DFT results

| Formula | System | Theory | Remark | Result |
|---|---|---|---|---|
| (2×2) phase of fcc-site O on Ir(111) at 1/4 ML coverage | C atom (bonded to O and 2 C, and to O of the surface) of intact adsorbed hexafluoroacetylacetone (enol), areal coverage of 0.98 per square nanometer | PBEsol ΔSCF on r2SCAN+rVV10 geometries | not checked against measurements; a bond of the surface opens | core-level C 1s binding-energy shift (relative to C bonded to O and 2 C in gaseous Hhfac, 1.31, 1.36 and 1.52 Å from its heavy neighbours, after adding the adsorbate-free surface's work function) -1.00 eV |
| Ru(0001), with a quarter layer of O in hcp hollows (2×2) | C atom (in C5CrO5; bonded to O and Cr; one of 3 alike) of reacted Cr(CO)6 (split into C5CrO5 (on Ru) and CO (on Ru)), coverage 0.99 per nm² | r2SCAN ΔSCF on r2SCAN+rVV10 geometries | not checked against measurements; other products may be lower | binding-energy shift ΔEb of the C 1s photoemission peak after adding the work function of the surface without adsorbates, taking C attached to O and Cr in gas-phase Cr(CO)6 as zero -2.58 eV; initial-state part of the C 1s shift (relative to C bonded to O and Cr in gaseous Cr(CO)6, after adding the adsorbate-free surface's work function) -0.08 eV; final-state (screening) part of the C 1s shift (relative to C bonded to O and Cr in gaseous Cr(CO)6, after adding the adsorbate-free surface's work function) -2.50 eV |
| α-quartz SiO2(0001) with 9.7 geminal silanols per nm² | C atom (bonded to H, O and 2 C) of intact adsorbed AlMe2(OiPr), coverage 0.70 per nm² | HSE06 ΔSCF on r2SCAN+rVV10 geometries | not checked against measurements | ΔBE(C 1s) vs. C bonded to H, O and 2 C in AlMe2(OiPr)(g) -0.32 eV |
| pristine monoclinic HfO2(-111) | C atom (in C3H8N; bonded to 3 H and N) of the adsorbed product of the step Hf(NEtMe)4 → Hf(NEtMe)3* + NEtMe*, areal coverage of 0.76 per square nanometer | PBEsol ΔSCF on r2SCAN+rVV10 geometries | not checked against measurements; the product may have lower forms | C 1s BE shift with respect to C attached to 3 H and one N in gas-phase tetrakis(ethylmethylamino)hafnium -0.61 eV |
| bare Mo(110) | C atom (in CH3; bonded to 3 H, and to 3 Mo of the surface; one of 2 alike) of the adsorbed product of the step AlMe2* → AlMe* + Me* (earlier: AlMe3 monomer dissociates at its bond to Me), coverage 0.89 per nm² | PBEsol ΔSCF on r2SCAN+rVV10 geometries | not checked against measurements; the product may have lower forms | ΔEB(C 1s) relative to C bound to 3 H and Al in gaseous Me3Al, after adding the work function Φ of the adsorbate-free surface -0.50 eV |
| clean (001) face of TiSi2 in the C54 structure | C atom (bonded to 3 H and C; one of 2 alike) of intact adsorbed AlMe2(OiPr), areal coverage of 0.64 per square nanometer | PBEsol ΔSCF on r2SCAN+rVV10 geometries | not checked against measurements; the thin slab distorts; the surface is metastable, as it has a lower form; a bond of the surface opens | core-level C 1s binding-energy shift (relative to C bonded to 3 H and C in gaseous AlMe2(OiPr), after adding the adsorbate-free surface's work function) -1.32 eV |
| Si(111):H with a single H on every topmost Si atom | C atom (in CHF2; bonded to H and 2 F, and to Si of the surface) of reacted CF2 (turned into CHF2 (with H from the slab, on Si)), areal coverage of 0.87 per square nanometer | r2SCAN ΔSCF on r2SCAN+rVV10 geometries | not checked against measurements; other products may be lower | ΔBE(C 1s) vs. gas-phase CF2 (reference C bonded to 2 F) -5.14 eV; ΔBE_initial(C 1s) vs. C bonded to 2 F in CF2(g) -1.42 eV; final-state term of ΔBE(C 1s) vs. gas-phase CF2 (reference C bonded to 2 F) -3.72 eV |
| SiO2 on the polar faces of 4H-SiC | C atom (bonded to 1 O at 1.49 Å and 3 Si at 1.86 to 1.95 Å; 0.7 Å into the 4H-SiC from the interface at the C face (000-1) of 4H-SiC) in a stack | HSE06 ΔSCF | atoms' shifts narrowly missed their lab check; one small model of the interface | EB − ⟨EB⟩ for C 1s (average taken inside the 4H-SiC) 1.72 eV |